First-principles data

Compound  Case  Method  Remark  r(Si–B_leaving) [Å]  Imag. freq. (abs. value) [cm-1]  Length of the forming Si–O bond [Å]  Bond angle between the attacking and departing groups [deg]
first transition state in the aqueous cleavage of the Si-B bond of SiF3-BH3⁻ (a cluster model of boron-doped silicon) by F⁻  3 further explicit waters, etchant at 1 mol/L, associative path; at this point: Si-O forms and H transfer  B3LYP-D4/C-PCM  continuum solvation is poor at so high a charge  1.990  102  2.011  93